Computed values

When intermetallic CaLa₂Pd₂ (R3̄) is calculated with r2SCAN meta-GGA, the computed band gap is 0.00 eV. We ran r2SCAN meta-GGA on Ti₁₉O₄N₁₇ (P1̄) (no spin) and found that its density is 5.12 g/cm³, its cohesive energy is 6.65 eV/atom and its states at Fermi level is 0.364 per eV per atom. When Mg2Ga2Te2S3 (P-3m1) is calculated with r²SCAN+rVV10, the shear modulus is 23 GPa and the Young's modulus is 57 GPa. We ran r2SCAN meta-GGA on the Ta₄CN₃ (011̄8) surface (R3m) and found that its surface energy is 2.45 J/m2. We ran SCAN on AgSbO3 (Cmce) and found that its computed band gap is 0.63 eV. Measurements on AgSbO3 (phase not stated) find a band gap of 2.4 eV. When Fe2GaB2 (Cmmm) (compare: mixture) is calculated with RPBE, the volume in RPBE is 9.53 Å³ per atom, the formation energy in RPBE is -0.205 eV per atom and the largest moment on an atom in RPBE is 1.41 μB. We ran RPBE on the (001) surface plane of tantalum nickel phosphide (TaNi₇P₂) (I4/mmm) and found that its adsorption energy of H by RPBE is -0.52 eV, its adsorption energy of S by RPBE is -1.61 eV and its adsorption energy of H less that of S by RPBE is 1.09 eV. We ran r²SCAN, with faces that a learned potential relaxed and DFT didn't on potassium gallium oxide (KGaO₂) (I4̄2d) (face: (0 0 1)) and found that its formation energy of a 5 nm particle, from slabs that a learned potential relaxed and DFT didn't is -1.909 eV per atom. When thorium hafnium nitride (ThHf₂N₄) (Pnma) is calculated with r²SCAN+rVV10, the formation energy is -1.95 eV/atom. When aluminum technetium nitride (AlTcN₂) (C2) is calculated with r2SCAN meta-GGA, the net magnetic moment is 0.00 μB/atom. We ran DFT-LDA on the PtSbAs (011) surface (Pnma) and found that its surface energy is 0.91 J/m2. We ran r2SCAN meta-GGA on W2ReRh3 (Pmma) and found that its shear modulus is 175 GPa and its Young's modulus is 445 GPa.